Simulation summary

| formula | case | method | remark | net per-cycle Rh growth at 400 °C [atoms/nm²] |
|---|---|---|---|---|
| Rh-on-Rh(211) thermal ALD (precursor: Rh(COD)(acac), reactant: N2H4) | doses: 10 Pa for 2 s then 100 Pa for 10 s, with 5 s purges, acac: acetylacetonate, cod: 1,5-cyclooctadiene | a mean-field microkinetic model on optB88-vdW//rev-vdW-DF2 (worse than guessing on published processes) | this model missed its lab check; every site acts as a step edge in the model; the precursor already loosens a ligand as it lands; the model has no sink for the precursor's carbon, so any that stays limits growth; self-limited growth | 1.3 |